Ti4FeCo3 (Im-3m) by r2SCAN meta-GGA (remark: doubtful: it includes the strain energy of another functional's geometry) => ΔE_mix vs. Pm-3m TiFe and Pm-3m TiCo -5.767 meV atom⁻¹
CoFe3Ti4 (Im-3m) by DFT (PBE) (remark: doubtful: it includes the strain energy of another functional's geometry) => ΔE_mix vs. Pm-3m TiFe and Pm-3m TiCo 3.960 meV atom⁻¹